First-principles data

## O-deficient, Sb-doped monoclinic HfO2 (P21/c), 18.8% of cation sites holding Sb and 4.69% of O sites empty for charge neutrality, relaxed lattice parameters and positions (zero stress), one Hf26Sb6O61 SQS, no configurational averaging
r²SCAN results
remark: not checked against measurements
energy relative to the polar Pca21 phase: -15.0 meV per formula unit

## non-crystalline In–Ga–Zn oxide with [In]:[Ga]:[Zn] = 1:1:2, O atom (bonded to 1 In and 3 Zn; 3.17 Å from the defect) at interstitial H (charge -1; as H on metal; nearest metals Zn at 1.7 Å, In at 1.9 Å, Zn at 2.7 Å, Ga at 2.9 Å and Zn at 3.4 Å)
LAK on r²SCAN geometries results
remark: such values missed their lab check; a learned potential made the glass; usually not the lowest form at this charge; includes a lasting rearrangement of the glass
quadrupole coupling C_Q of ¹⁷O: 3.77 MHz

## amorphous HfO2 with 6.7 OH per 100 Å² of surface, reaction C6H6N* + H* → aniline at a full inhibitor layer of aniline (bound by aniline + OH* → C6H6N* + H2O; 4.2 per nm²), 1.19 nm² supercell
transition-state theory on r²SCAN+rVV10 results
remark: this method missed its lab check on layers' densities and losses; one patch of a glass that a learned potential made; other bonds change too; with estimated vibrations
Arrhenius activation energy of desorption of the gaseous product (250 °C): 1.37 eV
log10 of the prefactor of desorption of the gaseous product in s⁻¹ (250 °C): 18.0
log10 of the rate constant of desorption of the gaseous product in s⁻¹ (250 °C): 4.8

## reaction Ni(CH2CHCH2)(Cp)* → Ni(CH2CHCH2)* + (Cp)* on Ni/Si-terminated NiSi(111) precovered with 13.0 Si per nm², surface cell area 1.16 nm²
r²SCAN+rVV10//rev-vdW-DF2 results
remark: the same calculation in rev-vdW-DF2 missed its lab check on clean surfaces' barriers; DFT didn't follow the whole path
activation barrier from the adsorbed reactant: 0.93 eV
reverse activation barrier from the separately adsorbed products: 3.13 eV
energy of the transition state relative to the gas-phase reactant: 0.33 eV

## SiC (F-43m, no. 216), P_C at the (111) intrinsic stacking fault, charge state +1, relative to its bulk site on the lower-energy side of the polar fault
HSE06 on r²SCAN geometries (VASP) results
remark: not checked against measurements; uncertain by about 0.01 eV from the potential step across the fault
site energy (0.3 Å from the fault's middle towards the anion face, in hexagonal stacking): 0.160 eV
site energy (2.2 Å from the fault's middle towards the cation face, in hexagonal stacking): 0.007 eV
site energy (4.7 Å from the fault's middle towards the cation face, in cubic stacking): -0.041 eV

## gas-phase dissociation AlMe(SiMe3) → AlMe + SiMe3
ωB97M-V//ωB97X-D3(BJ) results
remark: not checked against measurements
bond dissociation energy at 0 K: 1.29 eV

## bare RuAl(110), surface Ru atom (bonded to 6 Al and 4 Ru, and to C and O of the adsorbate; 0.1 Å above the adsorbate-free surface's top heavy atom; one of 3 alike) beside intact adsorbed tricarbonyl(2,3-dimethylbutadiene)ruthenium, coverage 1.00 per nm²
RPBE ΔSCF on r²SCAN+rVV10 geometries results
remark: its lab check passed, but had no case like this; its calibration, in a metal, may not carry over; at best metastable, as a reacted form is lower
core-level Ru 3d5/2 binding energy (from the Fermi level, calibrated to one measured line): 278.96 eV

## gaseous ZnH(NMe2), name: (dimethylamido)hydridozinc
B2GP-PLYP-D3(BJ)//ωB97X-D3(BJ) results
remark: not checked against measurements; the ion is at best metastable
adiabatic electron affinity: -0.29 eV
anion vertical detachment energy: 0.63 eV

## isolated Be⁰–W⁰ atom pair, energy: CM frame, scattering: classical, potential: repulsive part, state: lowest found
scalar-relativistic r²SCAN results
remark: not checked against measurements
momentum-transfer cross section (at 100 eV): 2.35 Å²
momentum-transfer cross section (at 300 eV): 1.33 Å²
momentum-transfer cross section (at 1000 eV): 0.621 Å²
momentum-transfer cross section (at 3000 eV): 0.274 Å²

## amorphous Ta2O5 with 4.7 OH per nm², reaction RuCpEt(CO)2 → Ru(C5H5)Et(CO)* + CO (RuCpEt(CO)2 = dicarbonyl(cyclopentadienyl)(ethyl)ruthenium), 1.27 nm² cell
HSE06-D3(BJ)//r²SCAN+rVV10 results
remark: not checked against measurements; one patch of a glass that a learned potential made; the slab has a lower form
reaction energy (from the separated reactants to the adsorbed products): 0.60 eV
reaction energy (from the separated reactants to the separated products): 0.85 eV
desorption energy of the gaseous product: 0.25 eV

## acetic acid adsorbed on amorphous SiO2 with 4.1 OH per nm², coverage 0.69 per nm², intact
RPBE-D3//r²SCAN+rVV10 results
remark: the same calculation in r2SCAN+rVV10 missed its lab check; one small patch, and a learned potential made the glass; the surface is metastable, as it has a lower form
adsorption energy (negative if bound): -0.98 eV

## Br/MoSi2(10-11) (atomic adlayer, Si-terminated hexagonal-phase substrate), surface cell area 1.07 nm²
r²SCAN+rVV10//rev-vdW-DF2 results
remark: not checked against measurements; the surface itself rearranges; may be far too high, as forms that rebuild the surface were set aside
mean formation energy per adsorbate (11.2 per nm², against Br2(g)): -1.24 eV

## N on O's site in a stack of amorphous Al2O3 between Mo(110) electrodes, 4.9 Å from the electrode's outer plane at interface 1, in the amorphous Al2O3, at a site bonded to 3 Al, 8.9×10¹³ per cm²
r²SCAN results
remark: one site in one model; includes a wider rearrangement of the stack; not checked against measurements
formation energy at the electrode's Fermi level (against N2 molecules and O2 molecules): 3.81 eV

## reaction 2 TiAl(s) + H2(g) → TiAl2(s) + TiH2(s)
RPBE//rev-vdW-DF2 results
remark: not checked against measurements
electronic reaction energy: -0.86 eV
reaction free energy with each gas at 1 bar (200 °C): -0.08 eV
reaction free energy with each gas at 1 bar (300 °C): 0.07 eV
reaction free energy with each gas at 1 bar (400 °C): 0.22 eV

## H_i near the SiO2/4H-SiC interface, polar (0001) and (000-1) faces, 2.0 Å into the amorphous SiO2 from interface 2, the C face, (000-1), of 4H-SiC against SiO2, bonded to 1 O at charge +1, bonded to 1 C at charge -1
HISS results
remark: one site in one model; a metastable level in HSE06; the H stays a proton, with its electrons on the stack's own atoms; the same calculation in HSE06 missed its lab check
transition level above valence band of 4H-SiC (+1/0): 1.66 eV

## Ir(CH2CHCH2)(CO)3(ads) → Ir(CH2CCH2)(CO)3(ads) + H(ads) on Si-terminated IrSi(011) (axes b < a < c)
optB88-vdW//rev-vdW-DF2 results
remark: the same calculation in rev-vdW-DF2 missed its lab check
activation barrier from the adsorbed reactant: 1.46 eV
energy of the transition state relative to the gas-phase reactant: -1.36 eV

## Ca/Ti co-substituted wurtzite GaN with cation-site fractions of 8.33% Ca and 8.33% Ti, zero external stress, random alloy modelled by one Ga40Ca4Ti4N48 SQS, no domain walls
r²SCAN+rVV10 results
remark: not checked against measurements
elastic constant C11: 305 GPa
elastic constant C12: 134 GPa
elastic constant C13: 108 GPa
elastic constant C33: 307 GPa
elastic constant C44: 80 GPa

## clean Ru(0001), surface Ru atom (bonded to 9 Ru, and to Ga of the adsorbate; level with the adsorbate-free surface's top heavy atom; one of 3 alike) beside the adsorbed product of the step GaMe3 → GaMe2* + Me*, adsorbed at a surface density of 0.99 × 10¹⁴ per cm²
r²SCAN on r²SCAN+rVV10 geometries results
remark: the product may have lower forms
Bader charge of Ru (ground state): -0.10 e
Bader charge of Ru (with the core hole, counting its charge): -0.36 e
range of the initial-state Ru 3d5/2 shifts over the like atoms (highest less lowest): 0.06 eV

## amorphous porous organosilicate (SiCOH) with a 2:3 molar ratio of methyl groups to silicon (Si27C18O45H54 structural model), one H2O molecule, lowest-energy interstitial site of one cell, centre 2.34 Å from the nearest pristine host atom, shortest contact with the host H···O 1.99 Å
rev-vdW-DF2 on r²SCAN+rVV10 geometries results
remark: not checked against measurements; the glass is a bond-switching model
solution energy (from the free gas, negative if bound): -0.45 eV

## O_i near the SiO2/Si3N4 interface, z = 1.9 Å into a-SiO2 (z = 0 at interface 1), nearest bonded atoms 2 Si at q = +2 and 2 Si at q = -2
HISS results
remark: one site in one model; a metastable level in HSE06; includes a wider rearrangement of the stack; the same calculation in HSE06 missed its lab check
transition level above valence band of amorphous Si3N4 (-1/-2): 1.80 eV

## zb-Al0.75Sc0.25N supercell whose cation sublattice is 4.17% zinc and whose anion sublattice is 4.17% oxygen, relaxed lattice parameters and positions (zero stress), one Al34Sc12Zn2N46O2 SQS, no configurational averaging
r²SCAN+rVV10 results
volume per cation site: 22.72 Å³

## the aqueous equilibrium [Ce(OH)2(H2O)5]⁺ ⇌ [Ce(OH)3(H2O)3] + H2O + H⁺
ωB97M-V/C-PCM//B3LYP-D4 with no outer waters and a literature proton hydration energy results
remark: the same calculation in ωB97M-V/SMD missed its lab check
pKa at 25 °C: 8.6

## non-crystalline InGaZnO4, Ga atom (bonded to 4 O and 1 H; to 4 O without the defect; 1.90 Å from the defect) at interstitial H (charge -1; as H on metal; nearest metals Zn at 1.6 Å, Ga at 1.9 Å, Zn at 2.7 Å, Zn at 3.0 Å and Zn at 3.6 Å)
HSE06 on r²SCAN geometries results
remark: such values missed their lab check; a learned potential made the glass; usually not the lowest form at this charge
quadrupole coupling C_Q of ⁷¹Ga: -25.1 MHz

## diamond cubic Si (Fd-3m), S on Si's site next to Te on Si's site, charge +2, atom: Si with 1 S at 2.28 Å and 3 Si at 2.33 to 2.37 Å, 2.3 Å from the defect
PBEsol ΔSCF on r²SCAN geometries results
remark: such values missed their lab check; one k-point can split like atoms by about 0.3 eV; the frozen core may make Si's shifts 10 to 20% too large; less sure, as charge may have moved towards the hole
core-level Si 2p binding-energy shift (relative to the perfect crystal): 1.27 eV

## SiO2 on polar Al0.25Ga0.75N surfaces, model's 2 N atoms bonded to three Ga and one H in the Al0.25Ga0.75N in a stack
PBEsol on HSE06 geometries results
remark: atoms' shifts narrowly missed their lab check; one small model of the interface
mean initial-state N 1s binding-energy shift (relative to the mean line inside the Al0.25Ga0.75N): 0.15 eV
lowest initial-state N 1s binding-energy shift (relative to the mean line inside the Al0.25Ga0.75N): 0.08 eV
highest initial-state N 1s binding-energy shift (relative to the mean line inside the Al0.25Ga0.75N): 0.21 eV

## disordered RuO2 adlayer on Ru(0001) with surface OH coverage of 3.8 per nm² (model of native RuOx on Ru), reaction MoCl5 → MoCl4* + Cl* at a full inhibitor layer of acetic acid (bound by AcOH + OH* → C2H3O2* + H2O; 3.8 per nm²), in-plane cell area 1.57 nm², pressure of the gas 10 Pa
transition-state theory on r²SCAN+rVV10 results
remark: not checked against measurements; its electronic state is in doubt; one patch of a glass that a learned potential made; other bonds change too; with estimated vibrations
log10 of the reverse rate constant in s⁻¹ (400 °C): 8.6
log10 of the forward rate per site in s⁻¹, ignoring the reverse reaction (400 °C): 4.1

## isolated Cu⁰–Kr⁰ atom pair, lowest electronic state found, relative to the separated-atom limit
scalar-relativistic ωB97M-V results
remark: not checked against measurements
interaction energy (1.2 Å apart): 44.70 eV
interaction energy (1.3 Å apart): 28.88 eV
interaction energy (1.4 Å apart): 18.64 eV
interaction energy (1.5 Å apart): 11.99 eV
interaction energy (1.6 Å apart): 7.680 eV
interaction energy (1.8 Å apart): 3.130 eV

## the gas-phase dissociation Sr(OH)2 → Sr(OH) + OH
ωB97M-V//ωB97X-D3(BJ) results
remark: not checked against measurements
bond dissociation energy at 0 K: 4.51 eV

## isolated Al⁰–Te⁰ atom pair, lowest-energy electronic solution found, head-on encounter, energy as ECM
scalar-relativistic Hartree-Fock results
remark: not checked against measurements
distance of closest approach (at 1 eV): 1.915 Å
distance of closest approach (at 3 eV): 1.816 Å
distance of closest approach (at 10 eV): 1.618 Å
distance of closest approach (at 30 eV): 1.356 Å
distance of closest approach (at 100 eV): 1.038 Å
distance of closest approach (at 300 eV): 0.793 Å

## α-Al2O3 (R-3c, no. 167), Pt_Al, best-case growth conditions for incorporation, μ_Pt = 0 eV and μ_Al = -6.62 eV with the elemental standard states as zero
r²SCAN with HSE06 band edges results
remark: not checked against measurements
formation energy with Fermi level at valence band top (charge +2): -2.07 eV
formation energy with Fermi level at valence band top (charge +1): -1.50 eV
formation energy with Fermi level at valence band top (charge 0): 2.68 eV
formation energy with Fermi level at valence band top (charge -1): 7.57 eV
formation energy with Fermi level at valence band top (charge -2): 13.84 eV
formation energy with Fermi level in mid gap: 2.55 eV

## gas-phase dissociative electron attachment e⁻ + SnEt2Cl → SnEt2⁻ + Cl
r²SCAN-D4//ωB97X-D3(BJ) results
remark: not checked against measurements
thermochemical threshold energy at 0 K: 2.30 eV

## lone In atom on a substrate-free h-BN monolayer having a single vacancy at an B site, at its adsorption site
r²SCAN+rVV10 results
Bader charge of In: 1.59 e
Hirshfeld moment of In: 0.00 μB
net spin moment: 0 μB
shortest In-N distance: 1.98 Å